formula	symmetry	method	remark	E_mix (ref. TiNbRu2 and TiAlRu2, both P4/mmm) [meV/atom]
Ti3NbAl2Ru6	C2/m	AM05	doubtful: it includes the strain energy of another functional's geometry	-64.16